* dehydrated amorphous SiO₂ with strained, exposed Si sites and 1.4 free OH/nm², C atom (bonded to H, N and C) of intact adsorbed pyrrole, coverage 0.69 per nm²: PBEsol ΔSCF on r2SCAN+rVV10 geometries (remark: its lab check passed, but had no case like this; one small patch, and a learned potential made the glass; the surface is metastable, as it has a lower form; less sure, as electrons probably drifted into a level that the hole pulls down) BE(C 1s) relative to E_vac of the surface prior to adsorption (single-line experimental calibration) 292.61 eV
* H–Si(100)(2×1) with one Si–H bond per dimer atom, C atom (in C2H5O; bonded to 2 H, O and C) of reacted MeCHO (turned into C2H5O (with H from the slab, on Si)), coverage 0.85 per nm²: HSE06 ΔSCF on r2SCAN+rVV10 geometries (remark: other products may be lower) BE(C 1s) relative to E_vac of the surface prior to adsorption (single-line experimental calibration) 290.90 eV
* (0001) surface of ruthenium with every fcc hollow occupied by one hydrogen atom, C atom (in CHOS; bonded to H, O and S) of reacted COS (turned into CHOS (with H from the slab, on Ru)), coverage 0.99 per nm²: r2SCAN ΔSCF on r2SCAN+rVV10 geometries (remark: its lab check passed, but had no case like this; other products may be lower) Fermi-referenced C 1s XPS binding energy calibrated to a single measured peak 286.13 eV
* bare Mo(110), C atom (in C5H5Ru; bonded to H, 2 C and Ru; one of 5 alike) of the adsorbed product of the step RuCp2 → Ru(C5H5)* + C5H5*, coverage 0.89 per nm²: r2SCAN ΔSCF on r2SCAN+rVV10 geometries (remark: its lab check passed, but had no case like this; the product may have lower forms) Fermi-referenced C 1s XPS binding energy calibrated to a single measured peak 284.45 eV
* bare monoclinic HfO2(001), C atom (bonded to 3 H and C; one of 2 alike) of intact adsorbed acetylacetone (enol), coverage 0.95 per nm²: HSE06 ΔSCF on r2SCAN+rVV10 geometries (remark: its lab check passed, but had no case like this; the surface is metastable, as it has a lower form; at best metastable, as a reacted form is lower; a bond of the surface opens) BE(C 1s) relative to E_vac of the surface prior to adsorption (single-line experimental calibration) 290.10 eV
* a-Al₂O₃ (7.2 OH/nm²), C atom (bonded to 3 H and Si) of intact adsorbed SiMeCl3, coverage 0.90 per nm²: HSE06 ΔSCF on r2SCAN+rVV10 geometries (remark: its lab check passed, but had no case like this; one small patch, and a learned potential made the glass; the surface is metastable, as it has a lower form; at best metastable, as a reacted form is lower; a bond of the surface opens) BE(C 1s) relative to E_vac of the surface prior to adsorption (single-line experimental calibration) 289.15 eV